## tetragonal Ga2ZnIr3 [P4/mmm]
r²SCAN results
density of states within about 0.2 eV of the Fermi level: 0.172 states/eV per atom

## Cu3AsS4 [P-43m], Pd substituting for Cu, 8.33% Pd
r2SCAN+SOC results
density of states within about 0.4 eV of the Fermi level: 0.369 states/eV per atom